DFT results

Mn3AgAl4 (Pmmm) / PBEsol / magnetization M: 0.63 Bohr magnetons per atom
Ag2MoBr6 (R-3, No. 148), +0.5% uniaxial deformation along [11-20] / LDA / magnetization M: 0.22 Bohr magnetons per atom